DFT results

Q: What does r2SCAN meta-GGA give for TiV<sub>3</sub>B<sub>8</sub> [P6/mmm, #191]?
A: The volume per atom is 7.9 Å^3/atom.

Task: estimate the r2SCAN meta-GGA result for the (001) surface of Cs3CaInSn3 [Pnma].
Answer: surface energy 0.17 J/m²

Q: What does r²SCAN+rVV10 give for CdZn<sub>2</sub>Be<sub>2</sub>Te<sub>5</sub> [I-42d, #122]?
A: The volume per atom is 26.8 Å^3/atom.

Q: What does r2SCAN meta-GGA give for Ba<sub>2</sub>MnTaO<sub>6</sub> [P4<sub>2</sub>/mmc, #131]?
A: The altermagnetic (AM) stabilisation energy ΔE = min(E<sub>non</sub>-AM) − min(E<sub>AM</sub>) is -78.4 meV per magnetic atom.

Task: estimate the r²SCAN+rVV10 result for FeGeTe<sub>3</sub> [Pm, #6].
Answer: net magnetic moment μ 0.00 μB/atom

Q: What does r²SCAN+rVV10 give for Th<sub>3</sub>IrH<sub>4</sub>O<sub>4</sub> [P4/mbm, #127]?
A: The volume per atom is 12.6 Å^3/atom.

Task: estimate the r2SCAN meta-GGA result for YCo<sub>3</sub>Si [I-4m2, #119].
Answer: volume per atom 14.7 Å^3/atom

Q: What does r²SCAN+U give for NiGaO3 [Pna21]?
A: The density ρ is 5.95 g/cm3 and the energy relative to the most stable decomposition products is 108 meV atom⁻¹.

Q: What does AFQMC on cohesion (against r²SCAN) give for AlB2P3 [Imm2]?
A: The AFQMC correction to the cohesive energy is 0.03 eV per atom.

Q: What does r²SCAN+rVV10 give for Ga4SnO8 [P2/m]?
A: The net magnetic moment μ is 0.00 μB/atom.

Task: estimate the r2SCAN meta-GGA result for the (0001) surface of Ti2Fe3Al [P63/mmc].
Answer: workfunction 3.87 eV

Q: What does r2SCAN meta-GGA give for (ClF<sub>6</sub>)(BF<sub>4</sub>) [P4/n, #85]?
A: The volume per atom is 12.4 Å^3/atom.

Task: estimate the r2SCAN meta-GGA result for Ti2TaCN2 [P-3m1].
Answer: density ρ 8.67 g/cm3, E<sub>coh</sub> 7.11 eV per atom and DOS at the Fermi level 0.356 per eV per atom

Task: estimate the r²SCAN+rVV10 result for Bi<sub>2</sub>Zn<sub>2</sub>Mn<sub>3</sub>In<sub>4</sub>Te<sub>7</sub>Se [Pmm2, #25] (remark: the magnetic order is undecided).
Answer: site magnetic moment (max.) 4.36 μB, spontaneous magnetization 0.00 T and energy advantage of parallel spin alignment over the best alternative arrangement -72.8 meV per magnetic atom

Task: estimate the r2SCAN meta-GGA result for Lu<sub>2</sub>RuO<sub>5</sub> [P2<sub>1</sub>/c, #14].
Answer: calculated smallest direct band-gap energy E<sub>g</sub>,dir 0.26 eV

Task: estimate the r²SCAN+U result for molybdenum dioxide (MoO<sub>2</sub>) [I4<sub>1</sub>/amd, #141].
Answer: density ρ 5.47 g/cm3 and DOS at the Fermi level 0.171 per eV per atom
As measured, MoO2 (monoclinic (distorted rutile), P21/c) has a density of 6.5 g/cm³.